tetragonal zirconium ruthenium cobalt boride (ZrRuCo<sub>2</sub>B) (P4/mmm, no. 123); DFT-r2SCAN; N(E) within ~0.4 eV of E<sub>F</sub>: 0.378 states/eV per atom; electron spin polarization in an energy window around E<sub>F</sub>: -36.37 %; highest spin magnetic moment among all atomic sites: 0.782 Bohr magnetons
trigonal C<sub>5</sub>Si<sub>2</sub>TiW<sub>2</sub> (P3m1, no. 156); DFT-HSE06; N(E) within ~0.4 eV of E<sub>F</sub>: 0.316 states/eV per atom
orthorhombic Mo<sub>2</sub>CrIr<sub>5</sub> intermetallic (Amm2, no. 38); r²SCAN+rVV10; N(E) within ~0.4 eV of E<sub>F</sub>: 0.652 states/eV per atom
tetragonal aluminum germanide (Al<sub>8</sub>Ge) (I4/mmm, no. 139); DFT-PBEsol (remark: doubtful); N(E) within ~0.4 eV of E<sub>F</sub>: 0.445 states/eV per atom
orthorhombic CuRh<sub>2</sub>Sn<sub>2</sub> intermetallic (Pmma, no. 51), neutral Cu<sub>Rh</sub> center (11-fold site), 30-atom cell; HISS; N(E) within ~0.4 eV of E<sub>F</sub>: 0.302 states/eV per atom
Cu2Si (P-62m), neutral Cu-on-Si antisite (site 1 of 2), 27-atom cell; DFT (LDA); N(E) within ~0.4 eV of E<sub>F</sub>: 0.266 states/eV per atom
tetragonal ScPdNi<sub>2</sub> intermetallic (P4/mmm, no. 123), neutral V<sub>Pd</sub> center, 32-atom cell; DFT-r2SCAN; N(E) within ~0.4 eV of E<sub>F</sub>: 0.681 states/eV per atom; electron spin polarization in an energy window around E<sub>F</sub>: -49.71 %; highest spin magnetic moment among all atomic sites: 0.360 Bohr magnetons
tetragonal FeIr<sub>3</sub> intermetallic (P4/mmm, no. 123), Pd<sub>Fe</sub> center, 1 in 8; DFT-r2SCAN; N(E) within ~0.4 eV of E<sub>F</sub>: 0.953 states/eV per atom; electron spin polarization in an energy window around E<sub>F</sub>: 4.07 %; highest spin magnetic moment among all atomic sites: 3.237 Bohr magnetons
tetragonal Bi<sub>2</sub>Cu<sub>2</sub>InO<sub>4</sub>Se<sub>2</sub> (I4/mmm, no. 139), Sn<sub>Bi</sub> center, 1 in 8; rVV10; N(E) within ~0.4 eV of E<sub>F</sub>: 0.289 states/eV per atom
tetragonal TiPt<sub>8</sub> intermetallic (I4/mmm, no. 139); OFR2; N(E) within ~0.4 eV of E<sub>F</sub>: 0.834 states/eV per atom
tetragonal FeSi<sub>2</sub> (iron disilicide) (P4/mmm, no. 123), Ru<sub>Fe</sub> center, 1 in 8; DFT-HSE06; N(E) within ~0.4 eV of E<sub>F</sub>: 0.268 states/eV per atom
beta-niobium hemicarbide, Hf<sub>Nb</sub> center, 1 in 18; DFT-PBEsol; N(E) within ~0.4 eV of E<sub>F</sub>: 0.524 states/eV per atom